{"formula": "Al2AsP", "sg": "P-4m2, No. 115", "xc": "DFT-HSE06", "remark": "doubtful: it includes the strain energy of another functional's geometry", "ΔH_mix relative to AlAs (F-43m) and AlP (F-43m) [meV per atom]": 8.937}